DFT results

## N-adsorbed Ru(10-10) (θ = 4.4 N/nm², initially adsorbate-free surface), 0.92 nm² surface cell
r²SCAN+rVV10 results
remark: r2SCAN+rVV10's magnetism here may be an artefact
mean Bader charge (added N bonded to 3 Ru): -0.88 e
mean N-Ru bond length (added N bonded to 3 Ru): 1.927 Å

## the reaction Rh(CH2CHCH2)(CO)2* → Rh(CH2CHCH2)(CO)* + CO* on Al/Rh-terminated RhAl(110) precovered with 15.8 Al per nm², 1.01 nm² cell
r²SCAN+rVV10//rev-vdW-DF2 results
remark: the same calculation in rev-vdW-DF2 missed its lab check on clean surfaces' barriers; the surface itself rearranges; it binds differently on the clean surface
energy of the transition state less that on the clean surface, both relative to the gas: 1.68 eV